DFT results

According to HSE06+D4, Cu$_7$InO$_4$ [C2/m] (+1% uniaxial strain along [001], other dimensions held) has a computed band gap of 1.39 eV. According to PBE, AuFeOTe [Cmme] has a volume of 19.3 Å³ per atom.